Computed values

Calculations on a C atom (in C11H24N3Zr; bonded to H, 2 C and Zr; one of 5 alike) of reacted ZrCp(NMe2)3 (turned into C11H24N3Zr (with H from the slab, on O)) on a-Al2O3 (7.2 OH/nm²) (coverage 0.45 per nm²) with HSE06 ΔSCF on r²SCAN+rVV10 geometries (remark: not checked against measurements; one small patch, and a learned potential made the glass; the surface is metastable, as it has a lower form; other products may be lower) yield a core-level C 1s binding-energy shift (relative to C bonded to H, 2 C and Zr in gaseous ZrCp(NMe2)3) of 0.54 eV.
Calculations on a C atom (in C2H5Zn; bonded to 2 H, C and Zn) of the adsorbed product of the step ZnEt2 → ZnEt* + Et* on bare InAs(110) (coverage 0.64 per nm²) with PBEsol ΔSCF on r²SCAN+rVV10 geometries (remark: not checked against measurements; the product may have lower forms) yield a core-level C 1s binding-energy shift (relative to C bonded to 2 H, C and Zn in gaseous ZnEt2) of -0.96 eV.
Calculations on a C atom (bonded to 2 H, C and Al; C-C 1.54 Å, C-Al 1.97 Å; one of 2 alike) of intact adsorbed AlEt3 on β-Si3N4 (0001) facet functionalized with OH at 6.0/nm² and NH at 6.0/nm² (coverage 0.67 per nm²) with r²SCAN ΔSCF on r²SCAN+rVV10 geometries (remark: not checked against measurements; the surface is metastable, as it has a lower form) yield a core-level C 1s binding-energy shift (relative to C bonded to 2 H, C and Al in gaseous AlEt3) of -1.19 eV, an initial-state part of the C 1s shift (relative to C bonded to 2 H, C and Al in gaseous AlEt3) of -0.33 eV and a final-state (screening) part of the C 1s shift (relative to C bonded to 2 H, C and Al in gaseous AlEt3) of -0.86 eV.
Calculations on a C atom (in C3H7O; bonded to 3 H and C; C-C 1.52 Å) of reacted iPrOH (split into C3H7O (on Al) and H (on N)) on AlN(10-10) (clean surface) (coverage 1.08 per nm²) with HSE06 ΔSCF on r²SCAN+rVV10 geometries (remark: not checked against measurements; other products may be lower) yield a core-level C 1s binding-energy shift (relative to C bonded to 3 H and C in gaseous iPrOH, a mean over 2 such atoms) of -1.17 eV.
With PBEsol ΔSCF on r²SCAN+rVV10 geometries, we obtain for a C atom (in a molecule with no bond to the surface; bonded to 3 H and N; one of 6 alike) of intact adsorbed ZrCp(NMe2)3 on α-cristobalite SiO2(101) surface with 4.9 single silanol groups per nm² (coverage 0.61 per nm²) (remark: not checked against measurements; at best metastable, as a reacted form is lower) a core-level C 1s binding-energy shift (relative to C bonded to 3 H and N in gaseous ZrCp(NMe2)3) of 0.02 eV.
With r²SCAN ΔSCF on r²SCAN+rVV10 geometries, we obtain for a C atom (bonded to 3 H and C; one of 4 alike) of intact adsorbed SiH3(NiPr2) on bare Si(100) in the p(2×2) buckled-dimer reconstruction (coverage 0.85 per nm²) (remark: not checked against measurements; at best metastable, as a reacted form is lower) a core-level C 1s binding-energy shift (relative to C bonded to 3 H and C in gaseous SiH3(NiPr2)) of -0.38 eV.
With r²SCAN ΔSCF on HSE06 geometries, we obtain for a C atom (bonded to 4 Si at 1.86 to 1.90 Å; 3.2 Å from the defect's centre; 6.8 Å into the 4H-SiC from the other interface) at Si on C's site (charge 0; 6.8 Å into the 4H-SiC from the interface) in a stack of SiO2/4H-SiC(11-20) stack (remark: atoms' shifts narrowly missed their lab check; one small model of the interface) a core-level C 1s binding-energy shift (relative to the same atom without the defect) of -0.04 eV.
With r²SCAN ΔSCF on r²SCAN+rVV10 geometries, we obtain for a C atom (in C8H23HfN4; bonded to 3 H and N; one of 7 alike) of reacted Hf(NMe2)4 (split into C8H23HfN4 (on W) and H (on W)) on bare W(110) slab (coverage 0.88 per nm²) (remark: not checked against measurements; other products may be lower) a core-level C 1s binding-energy shift (relative to C bonded to 3 H and N in gaseous Hf(NMe2)4, a mean over 8 such atoms, after adding the adsorbate-free surface's work function) of -0.41 eV, an initial-state part of the C 1s shift (relative to C bonded to 3 H and N in gaseous Hf(NMe2)4, a mean over 8 such atoms, after adding the adsorbate-free surface's work function) of 1.91 eV and a final-state (screening) part of the C 1s shift (relative to C bonded to 3 H and N in gaseous Hf(NMe2)4, a mean over 8 such atoms, after adding the adsorbate-free surface's work function) of -2.32 eV.
With PBEsol ΔSCF on r²SCAN+rVV10 geometries, we obtain for a C atom (bonded to 3 H and C; one of 4 alike) of intact adsorbed SiH3(NiPr2) on (-111)-oriented monoclinic HfO2 after surface hydroxylation (2.3 × 10¹⁴ terminal and 2.3 × 10¹⁴ bridging OH groups/cm²) (coverage 0.76 per nm²) (remark: not checked against measurements) a core-level C 1s binding-energy shift (relative to C bonded to 3 H and C in gaseous SiH3(NiPr2)) of -0.79 eV.
With r²SCAN ΔSCF on r²SCAN+rVV10 geometries, we obtain for a C atom (in C2H3O2; bonded to 3 H and C) of reacted acetic acid (split into C2H3O2 (on Zr) and H (on O)) on hydroxylated m-ZrO2(001) slab with 7.5 bridge-bonded OH per nm² of surface (coverage 0.93 per nm²) (remark: not checked against measurements; other products may be lower) a core-level C 1s binding-energy shift (relative to C bonded to 3 H and C in gaseous AcOH) of -1.50 eV, an initial-state part of the C 1s shift (relative to C bonded to 3 H and C in gaseous AcOH) of -0.28 eV and a final-state (screening) part of the C 1s shift (relative to C bonded to 3 H and C in gaseous AcOH) of -1.22 eV.
With PBEsol ΔSCF on r²SCAN+rVV10 geometries, we obtain for a C atom (in C2H6N; bonded to 3 H and N; one of 2 alike) of the adsorbed product of the step Ti(NMe2)4 → Ti(NMe2)3* + NMe2* on bare InP(110) (coverage 0.68 per nm²) (remark: not checked against measurements; the product may have lower forms) a core-level C 1s binding-energy shift (relative to C bonded to 3 H and N in gaseous Ti(NMe2)4, a mean over 8 such atoms) of -1.11 eV.
With PBEsol ΔSCF on r²SCAN+rVV10 geometries, we obtain for a C atom (bonded to 3 H and Al; C-Al 1.94 Å) of intact adsorbed AlHMe2 on bare Ir(111) slab (coverage 0.98 per nm²) (remark: not checked against measurements; at best metastable, as a reacted form is lower) a core-level C 1s binding-energy shift (relative to C bonded to 3 H and Al in gaseous AlHMe2, after adding the adsorbate-free surface's work function) of -0.86 eV.
With r²SCAN ΔSCF on r²SCAN+rVV10 geometries, we obtain for a C atom (bonded to H, 2 C and Co, and to Mo of the surface; one of 2 alike) of intact adsorbed CoCp2 on bare Mo(110) (coverage 0.89 per nm²) (remark: not checked against measurements; partly dissociated, with a bond stretched by over 18%) a core-level C 1s binding-energy shift (relative to C bonded to 4 H in gaseous CH4, after adding the adsorbate-free surface's work function) of -1.95 eV, an initial-state part of the C 1s shift (relative to C bonded to 4 H in gaseous CH4, after adding the adsorbate-free surface's work function) of 2.23 eV and a final-state (screening) part of the C 1s shift (relative to C bonded to 4 H in gaseous CH4, after adding the adsorbate-free surface's work function) of -4.18 eV.
With PBEsol ΔSCF on r²SCAN+rVV10 geometries, we obtain for a C atom (in C6H5CoO; bonded to O and Co, and to 2 Cu of the surface) of the adsorbed product of the step CoCp(CO)2 → Co(C5H5)(CO)* + CO* on bare Cu(110) slab (coverage 0.93 per nm²) (remark: not checked against measurements; the product may have lower forms) a core-level C 1s binding-energy shift (relative to C bonded to O and Co in gaseous CoCp(CO)2, after adding the adsorbate-free surface's work function) of -2.54 eV.
Calculations on a C atom (bonded to H, O and C, and to Co of the surface) of intact adsorbed butanal on bare Co(0001) slab (coverage 1.19 per nm²) with r²SCAN ΔSCF on r²SCAN+rVV10 geometries (remark: not checked against measurements) yield a core-level C 1s binding-energy shift (relative to C bonded to H, O and C in gaseous butanal, after adding the adsorbate-free surface's work function) of -4.01 eV, an initial-state part of the C 1s shift (relative to C bonded to H, O and C in gaseous butanal, after adding the adsorbate-free surface's work function) of 0.52 eV and a final-state (screening) part of the C 1s shift (relative to C bonded to H, O and C in gaseous butanal, after adding the adsorbate-free surface's work function) of -4.53 eV.
Calculations on a C atom (bonded to 3 H and B) of intact adsorbed BMe3 on pristine (010) facet of Pnma NiSi (smallest lattice constant b) (coverage 0.89 per nm²) with r²SCAN ΔSCF on r²SCAN+rVV10 geometries (remark: not checked against measurements; the thin slab distorts; the surface is metastable, as it has a lower form) yield a core-level C 1s binding-energy shift (relative to C bonded to 3 H and B in gaseous BMe3, after adding the adsorbate-free surface's work function) of -1.48 eV, an initial-state part of the C 1s shift (relative to C bonded to 3 H and B in gaseous BMe3, after adding the adsorbate-free surface's work function) of 0.87 eV and a final-state (screening) part of the C 1s shift (relative to C bonded to 3 H and B in gaseous BMe3, after adding the adsorbate-free surface's work function) of -2.35 eV.
With HSE06 ΔSCF on r²SCAN+rVV10 geometries, we obtain for a C atom (in C9H21O3Ti; bonded to H, O and 2 C; C-O 1.41 Å, C-C 1.52 Å; one of 2 alike) of the adsorbed product of the step O-H* + Ti(OiPr)4 → O-Ti(OiPr)3* + iPrOH on hydroxylated (0001) surface of wurtzite ZnO with 5.6 bridging OH groups per nm² (coverage 0.92 per nm²) (remark: not checked against measurements; the slab has an unscreened polarization field; the product may have lower forms) a core-level C 1s binding-energy shift (relative to C bonded to H, O and 2 C in gaseous Ti(OiPr)4) of -2.76 eV.
With r²SCAN ΔSCF on r²SCAN+rVV10 geometries, we obtain for a C atom (in C6H16HfN2; bonded to 3 H and C; 2.7 Å above the adsorbate-free surface's top heavy atom) of the adsorbed product of the step O-H* + O-Hf(NEtMe)3* → (O)2Hf(NEtMe)2* + HNEtMe (earlier: Hf(NEtMe)4 binds at O-H and loses NEtMe as HNEtMe) on a-InGaZnO4 (6.9 OH/nm²) (coverage 0.86 per nm²) (remark: not checked against measurements; one small patch, and a learned potential made the glass; the surface is metastable, as it has a lower form; the product may have lower forms) a core-level C 1s binding-energy shift (relative to C bonded to 3 H and C in gaseous Hf(NEtMe)4) of 0.24 eV, an initial-state part of the C 1s shift (relative to C bonded to 3 H and C in gaseous Hf(NEtMe)4) of 0.97 eV and a final-state (screening) part of the C 1s shift (relative to C bonded to 3 H and C in gaseous Hf(NEtMe)4) of -0.73 eV.
With PBEsol ΔSCF on r²SCAN+rVV10 geometries, we obtain for a C atom (bonded to O and Mo, and to Pt of the surface; one of 3 alike) of intact adsorbed Mo(CO)6 on bare Pt(111) slab (coverage 0.94 per nm²) (remark: not checked against measurements; at best metastable, as a reacted form is lower) a core-level C 1s binding-energy shift (relative to C bonded to O and Mo in gaseous hexacarbonylmolybdenum, after adding the adsorbate-free surface's work function) of -1.52 eV.
Calculations on a nearest-neighbor C_O–Ga_Hf pair in HfZrO4 (Pc, No. 7) (polar orthorhombic phase, Hf and Zr in alternate (001) planes, charge +3, on the O site with 2 Zr at 2.04 to 2.16 Å and 1 Hf at 2.13 Å, atom: C with 3 O at 1.41 to 1.44 Å, 1 Ga at 1.94 Å, 1 Hf at 2.82 Å and 1 Zr at 2.84 Å, part of the defect) with HSE06 ΔSCF on r²SCAN geometries (remark: such values missed their lab check) yield a core-level C 1s binding-energy shift (relative to C on O's site at charge -2) of 8.89 eV.
With PBEsol ΔSCF on r²SCAN+rVV10 geometries, we obtain for a C atom (bonded to 3 H and N; one of 4 alike) of intact adsorbed SiMe2(NMe2)2 on bare Ru(0001) slab (coverage 0.99 per nm²) (remark: not checked against measurements) a core-level C 1s binding-energy shift (relative to C bonded to 3 H and N in gaseous SiMe2(NMe2)2, after adding the adsorbate-free surface's work function) of -0.23 eV.
With RPBE ΔSCF on r²SCAN+rVV10 geometries, we obtain for a C atom (bonded to H and 2 C, and to Rh of the surface; one of 3 alike) of intact adsorbed Pt(MeCp)Me3 on bare Rh(111) slab (coverage 1.01 per nm²) (remark: not checked against measurements; partly dissociated, with a bond stretched by over 18%) a core-level C 1s binding-energy shift (relative to C bonded to H, 2 C and Pt in gaseous Pt(MeCp)Me3, a mean over 3 such atoms, after adding the adsorbate-free surface's work function) of -1.35 eV.
Calculations on a C atom (bonded to H and 2 C, and to Ti of the surface; one of 2 alike) of intact adsorbed CoCp(CO)2 on bare TiN(100) (coverage 0.86 per nm²) with PBEsol ΔSCF on r²SCAN+rVV10 geometries (remark: not checked against measurements; partly dissociated, with a bond stretched by over 18%) yield a core-level C 1s binding-energy shift (relative to C bonded to H, 2 C and Co in gaseous CoCp(CO)2, after adding the adsorbate-free surface's work function) of -3.76 eV.
Calculations on a C atom (in C9H21O6Ti; bonded to 2 O and 2 C) of the adsorbed product of the step O-Ti(OiPr)3* + O3 → O-Ti(OiPr)2(OCMe2-OOOH)* (earlier: Ti(OiPr)4 binds at O-H and loses OiPr as iPrOH) on hydroxylated anatase TiO2(001) slab with 4.7 terminally bound OH per nm² of surface (coverage 0.78 per nm²) with r²SCAN ΔSCF on r²SCAN+rVV10 geometries (remark: not checked against measurements; the real surface's full reconstruction is left out; the product may have lower forms) yield a core-level C 1s binding-energy shift (relative to C bonded to H, O and 2 C in gaseous Ti(OiPr)4) of 1.41 eV.